Simulation summary

1. an interstitial H2 molecule in amorphous In-Zn oxide (In:Zn = 1:1), mean over sites beside voids, Fermi level at the conduction band minimum, against H2 gas: r2SCAN (remark: a learned potential made the glass; not checked against measurements) defect formation energy for undissociated H2 at charge 0 0.18 eV
2. low-density non-crystalline InGaZnO4 (mass density 5.53 g/cm³), O atom (of a hydroxyl; neighbours Ga at 1.95 Å (which has 4 O), Zn at 2.07 Å (5 O), Zn at 2.36 Å (5 O); H at 0.968 Å; 0.97 Å from the defect) at interstitial H (charge +1; as a hydroxyl; nearest metals Ga at 2.3 Å, Zn at 2.6 Å, Zn at 2.9 Å, Zn at 3.6 Å and Zn at 3.6 Å): LAK on r2SCAN geometries (remark: such values missed their lab check; a learned potential made the glass; includes a lasting rearrangement of the glass) ¹⁷O QCC (C_Q) -6.68 MHz, quadrupolar asymmetry 0.36
3. a-InGaO (In:Ga = 2:1), O atom (bonded to 3 In and 1 Ga; 3.20 Å from the defect) at an O vacancy holding one H (charge +1; as H on metal; the missing O was bonded to 1 In and 2 Ga; nearest metals Ga at 2.1 Å, Ga at 2.5 Å, In at 3.1 Å, Ga at 3.2 Å and Ga at 3.6 Å): HSE06 on r2SCAN geometries (remark: such values missed their lab check; a learned potential made the glass) ¹⁷O QCC (C_Q) -3.05 MHz
4. the gas-phase dissociative electron attachment e⁻ + CF3COOH → CF2C(O)OH⁻ + F, parent molecule: trifluoroacetic acid: r2SCAN-D4//ωB97X-D3(BJ) (remark: not checked against measurements) 0 K thermochemical threshold energy 3.30 eV